Simulation summary

When a neutral vacant Os site in Os2USi2 in C2/m, #12 (30-atom host supercell, chemical potentials taken from the elemental phases) is calculated with SOGGA (remark: doubtful: it includes the strain energy of another functional's geometry), the defect formation energy is 1.9 eV.